Calculated properties

- Be<sub>3</sub>ZnTe<sub>4</sub> (I-42m, tetragonal): HISS theoretical band gap by HISS 3.00 eV, theoretical excess of the least direct gap over the band gap by HISS 0.00 eV